Computed values

[r2SCAN+rVV10] amorphous Zr60Ba40 oxide (remark: a learned potential made the glass; this method failed its lab check; its conductivities tend to be low): Allen-Feldman thermal conductivity at 300 K = 0.647 W/(m K), thermal diffusivity at 300 K = 0.315 mm²/s